Calculated properties

1. reaction Ir(EtCp)(chd)* + O* → Ir(cyclo[C(CH2CH2)CHCHCHCH])(chd)* + OH* on Ir(100), chd: 1,3-cyclohexadiene: harmonic transition-state theory on rev-vdW-DF2 (remark: this method missed its lab check on barriers; an adsorbed state has a lower form, perhaps behind a barrier) log10 of the forward rate constant in s⁻¹ (200 °C, per site at unit coverages) 2.3, log10 of the forward rate constant in s⁻¹ (300 °C, per site at unit coverages) 4.0, log10 of the forward rate constant in s⁻¹ (400 °C, per site at unit coverages) 5.3
2. loss of one O atom from adsorbed CFO to the Rh(100) surface, leaving CF* and O*: harmonic transition-state theory on r2SCAN+rVV10//rev-vdW-DF2 (remark: the same calculation in rev-vdW-DF2 missed its lab check on barriers) log10 of the forward rate constant in s⁻¹ (200 °C) 1.0, log10 of the forward rate constant in s⁻¹ (300 °C) 3.1, log10 of the forward rate constant in s⁻¹ (400 °C) 4.6, log10 of the backward rate constant in s⁻¹ (300 °C, per site at unit coverages) 1.0